{"compound": "Br atom transfer from adsorbed TaBr5 to the Al-terminated Al3Ta(110) surface, leaving TaBr4*", "method": "RPBE//rev-vdW-DF2", "remark": "this method puts whole depositions too far uphill", "surface reaction energy ΔE, each adsorbate in its own cell [eV]": -1.19}
{"compound": "fragmentation of surface-bound CH3OH into surface-bound CH3 and OH on the Si-terminated (021) plane of C49-type TiSi2 (a shortest, b longest)", "method": "rev-vdW-DF2", "remark": "not checked against measurements", "surface reaction energy ΔE, each adsorbate in its own cell [eV]": -2.25}
{"compound": "the reaction SiSiSi* → Si2* + Si* on Mo(110)", "method": "RPBE//rev-vdW-DF2", "remark": "not checked against measurements", "surface reaction energy ΔE, each adsorbate in its own cell [eV]": -0.16}
{"compound": "I atom transfer from adsorbed Al(CH3)I to the Al-terminated Al3Ti(110) surface, leaving Al(CH3)*", "method": "RPBE//rev-vdW-DF2", "remark": "this method puts whole depositions too far uphill", "surface reaction energy ΔE, each adsorbate in its own cell [eV]": 0.04}
{"compound": "α-cristobalite SiO2(101) with 4.9 single silanols per nm²", "system": "reaction O-H* + Ru(EtCp)2 → O-Ru(EtCp)* + EtCpH (Ru(EtCp)2 = bis(ethylcyclopentadienyl)ruthenium) at a full inhibitor layer of (dimethylamino)trimethylsilane (bound by SiMe3(NMe2) + H* → SiC3H9* + C2H7N; 2.5 per nm²), less one molecule per cell,, 1.63 nm² cell", "method": "optB88-vdW//r²SCAN+rVV10", "remark": "not checked against measurements; the separated products may be too high", "E(separated products) − E(separated reactants) [eV]": 1.65}
{"compound": "reaction H2O* + Cl* → HCl* + OH* on Al-terminated θ-CuAl2(001)", "method": "RPBE//rev-vdW-DF2", "remark": "not checked against measurements", "surface reaction energy ΔE, each adsorbate in its own cell [eV]": 0.50}
{"compound": "hydroxylated monoclinic HfO2(001), with 7.6 bridging OH per nm²", "system": "reaction O-H* + WF6 → O-WF5* + HF (first ligand exchange), 1.06 nm² cell", "method": "HSE06-D3(BJ)//r²SCAN+rVV10", "remark": "not checked against measurements; other bonds change too", "net energy change from isolated reactants to isolated products [eV]": -1.76, "reaction energy from isolated reactants to adsorbed products (before desorption) [eV]": -0.72}
{"compound": "non-crystalline Zn2SiO4", "system": "reaction Si-O + H2O → Si-OH + H-O of one molecule with one Si-O bond, at one 1.6 Å bond picked for a low transition state, with the attacked Si bonded to 4 O, and the leaving O to 1 Si and 1 Zn at an angle of 109° to the bond", "method": "r²SCAN on r²SCAN+rVV10 geometries", "remark": "the same calculation in r2SCAN+rVV10 missed its lab check on reaction energies; a learned potential made the glass; other bonds change too; the search is unsure in glasses with a metal", "net reaction energy E_rxn (reference: molecule in vacuum and empty glass matrix, negative values favorable) [eV]": -0.53}
{"compound": "reaction CH3CH* → CH3C* + H* on Si-terminated ZrSi2(021) (axes c < a < b)", "method": "r²SCAN+rVV10//rev-vdW-DF2", "remark": "not checked against measurements", "surface reaction energy ΔE, each adsorbate in its own cell [eV]": -0.33}
{"compound": "the reaction Ni(CH2CHCH2)(Cp)* → Ni(CH2CHCH)(Cp)* + H* on Ni/Si-terminated NiSi(111)", "method": "rev-vdW-DF2", "remark": "this method puts whole depositions too far uphill", "surface reaction energy ΔE, each adsorbate in its own cell [eV]": -1.60}
{"compound": "the reaction SiH3Cl* → SiH2Cl* + H* on Co/Si-terminated CoSi2(110)", "method": "RPBE//rev-vdW-DF2", "remark": "not checked against measurements", "surface reaction energy ΔE, each adsorbate in its own cell [eV]": -0.81}
{"compound": "CH2CNC(a) → CH2C(a) + CN(a) on the nickel (111) surface", "method": "rev-vdW-DF2", "remark": "not checked against measurements", "surface reaction energy ΔE, each adsorbate in its own cell [eV]": -0.59}